{"compound": "CaRhIn4", "space_group": "Pmma", "method": "HSE06 + SOC", "Seebeck coefficient S of the undoped material at 600 K [μV/K]": 2, "Seebeck coefficient S of the undoped material at 900 K [μV/K]": 4}
{"compound": "AgAuAl2O4", "space_group": "P-6m2", "method": "HSE06 + SOC", "Seebeck coefficient S of the undoped material at 900 K [μV/K]": -9}
{"compound": "aluminium monotelluride (AlTe)", "space_group": "P6_3/mmc", "method": "r2SCAN + SOC", "remark": "The undoped crystal's own electrons and holes change the coefficient by 10 μV/K or more up to 10¹⁸ per cm³ at 900 K, and the second set's often at heavier doping and lower temperature too. Those values hang on the gap, and on giving electrons and holes the same relaxation time. r2SCAN usually makes a gap too narrow. HSE06 gives these bands a gap of 1.38 eV", "intrinsic Seebeck coefficient along the c axis at 900 K [μV/K]": 383}
{"compound": "sulvanite-type copper vanadium selenide", "method": "HSE06 + SOC", "Seebeck coefficient S of the undoped material at 900 K [μV/K]": 679}
{"compound": "full-Heusler Fe2TiSi", "method": "HSE06 + SOC", "Seebeck coefficient S of the undoped material at 900 K [μV/K]": 590}
{"compound": "SrAgScTe3", "space_group": "P21/m", "method": "HSE06 + SOC", "Seebeck coefficient S of the undoped material at 600 K [μV/K]": -21}
{"compound": "LaInGeS4", "space_group": "P2_1", "method": "r2SCAN + SOC", "intrinsic S at T = 900 K along the principal axis with the second-largest σ [μV/K]": -466}
{"compound": "Y3AlC3", "space_group": "Pmma", "method": "r2SCAN + SOC", "remark": "The undoped crystal's own electrons and holes change the coefficient by 10 μV/K or more up to 10²¹ per cm³ at 300 K, up to 10²¹ at 600 K and up to 10²¹ at 900 K, and the second set's often at heavier doping and lower temperature too. Those values, of which some even have their sign reversed, hang on the overlap, and on giving electrons and holes the same relaxation time. r2SCAN can close a real gap. HSE06 gives these bands no gap", "intrinsic Seebeck coefficient along the b axis at 900 K [μV/K]": 3}